Calculated properties

DFT-LDA gives lead telluride [P63/mmc, no. 194] ([0001] axis strained uniaxially by +1%) an elastic strain energy of 0.557 meV atom⁻¹ and a σ (uniaxial, tension positive) of 0.517 GPa.